Calculated properties

Within BEEF-vdW, a V_Se^0 center (site 4 of 7) in ordered PtS0.25Se1.75 [P3m1, trigonal] (36-atom cell, from the pure elements) (remark: doubtful: it includes the strain energy of another functional's geometry) is found to have an energy of formation of 1.2 eV.